Simulation summary

Formula; Space group; Case; Theory; Remark; Result
Al3NiPtRh; P3m1; (0001)-plane biaxial strain: -4.5%, cell clamped out of plane; BEEF-vdW; -; "density of electronic states g(E) within roughly 0.2 eV on either side of the Fermi level 0.487 states/eV per atom; strain energy per atom 82.43 meV atom⁻¹; average in-plane normal stress (+ tensile, − compressive) -23.84 GPa"
Ag3SO4F; P-43m; uniaxial strain ∥ [110]: -2%; DD-RSH-CAM; -; calculated band-gap energy 4.77 eV
Cu2SiS2Te; Imm2; pressurized to 12 GPa; PBEsol; without LO-TO splitting; highest Γ-point phonon frequency 583 cm-1
MgCs2I3Br; Immm; -; PET-OMAD-S (machine-learned potential); -; "arithmetic mean of the Voigt and Reuss shear moduli 5.52 GPa; Young's modulus (Voigt–Reuss–Hill average) 14.62 GPa; largest normal-mode wavenumber at the simulation cell's Brillouin-zone center 182.9 cm-1; energy of mixing ΔE_mix (reference states: Cs2MgBr4 and Cs2MgI4, both in space group I4/mmm) -4.978 meV atom⁻¹; VRH Poisson's ratio 0.325; longitudinal wave speed cL in a polycrystal 2.229 km s⁻¹"